Calculated properties

crystal & space group & system & functional & Au site moment, m(Au) [μ_B] \\
\hline
nickel (Ni) & Fm-3m, no. 225 & Au impurity on the (111) surface, stepped (557) surface, no reconstruction, close-packed A steps separated by 12.0 Å terraces, one topmost-layer Ni replaced by Au every 7.3 Å along the bottom of the step & RPBE on rescaled PBEsol geometries & 0.0 \\